r²SCAN+U run on ScCrF5 in P-1 (remark: the magnetic order is undecided) finished: net moment = 0.57 μB per atom
HSE06 run on AsSe2 in P21 finished: theoretical band gap = 1.38 eV